Task: estimate the r²SCAN+U result for YCr2O6 in No. 162 (element: Li).
Answer: average binding energy Eb of Li in the voids of the host lattice 3.24 eV atom⁻¹, average Li insertion potential vs. Li metal 3.24 V, volume increase of the Li-filled structure relative to the unfilled host 3.2 %, lithium atoms accommodated per host formula unit 1 and energy of the Li-filled structure relative to competing phases 120 meV/atom

Task: estimate the r²SCAN+U result for Na2FeTeO6 in C2 (remark: the magnetic order is undecided).
Answer: largest local moment 3.45 μB, magnetization 0.38 T and magnetic energy difference ΔE = E_other − EFM (lowest-energy other order) 0.0 meV per magnetic atom

Task: estimate the r²SCAN result for LiCaNiF6 in C2/c (remark: the magnetic order is undecided).
Answer: largest local moment 0.84 μB, magnetization 0.11 T and magnetic energy difference ΔE = E_other − EFM (lowest-energy other order) 0.0 meV per magnetic atom

Task: estimate the r²SCAN result for Hf2MnSi2 in P4/mbm.
Answer: calculated band-gap energy 0.00 eV